Formula  Symmetry  Case  Functional  Result
Ba2ScNbO6  Amm2  biaxially strained by -1.5% in the (010) plane  PBEsol  longest Ba–neighbour distance in the first coordination sphere 3.012 Å; relative change in the (010) interplanar spacing 0.912 %
BaSb3  P21/c  under 2 GPa  r2SCAN  longest Ba–neighbour distance in the first coordination sphere 3.898 Å; volumetric strain -6.710 %
BaRu2Ge2  Fddd  +3% biaxial strain in the (010) plane  r2SCAN  longest Ba–neighbour distance in the first coordination sphere 3.792 Å; relative change in the (010) interplanar spacing -2.347 %